HfGe2Si3N8 [Cc] / r2SCAN / mean distance from the Hf site to its 4 nearest neighbours 2.018 Å